Computed values

Hf2Ti2CN2 in Imm2 / HSE06 hybrid DFT / mean atomic volume: 12.3 Å³/atom
Y-In compound Y$_2$In in P6$_3$/mmc, uniaxial [1-100] strain of +2.4%, laterally clamped / mBEEF / density of states within about 0.2 eV of the Fermi energy: 1.272 states/eV per atom
hexagonal diamond Si in P63/mmc, +1.5% biaxial strain in the (0001) plane / DFT-LDA / strain energy per atom: 6.220 meV/atom / mean biaxial stress (tension positive): 3.319 GPa
PdF4 in Fdd2, +0.8% biaxial strain in the (001) plane / r2SCAN+D3(BJ)-ATM / ε(0): 5.0
Tb-Sc compound TbSc$_4$ in Fmmm / PET-OMat-S (machine-learned potential) / formation energy per atom: 0.06 eV/atom
titanium indium nitride (Ti$_2$InN) in P6$_3$/mmc / SG4 (remark: without LO-TO splitting) / highest optical phonon frequency at Γ: 598 cm-1
ordered Ba$_{0.5}$Sr$_{0.5}$SeO$_3$ in R-3, +1% [1-100] uniaxial strain / GGA-PBEsol / mean atomic volume: 17.6 Å³/atom
scandium lanthanum gallium oxide (Sc$_4$La$_3$GaO$_{12}$) in P-1 / vdW-DF-C09 (remark: doubtful: it includes the strain energy of another functional's geometry) / formation energy per atom: -3.39 eV/atom
ordered Mg$_{0.4}$Cd$_{0.4}$Zn$_{0.2}$Te in R3m / GGA-PBEsol / mean atomic volume: 32.6 Å³/atom
strontium cobalt oxide (SrCoO$_2$) in P3$_1$21 / r2SCAN+rVV10 / mean atomic volume: 14.9 Å³/atom
scandium oxysulfide in P-3m1 / PBEsol0 / calculated lowest direct band-gap energy E$_{dir}$: 4.572 eV
Ge1 Rh2 Sb1 in Pmc2$_1$ / PET-OMAD-S (machine-learned potential) / bulk modulus B: 149 GPa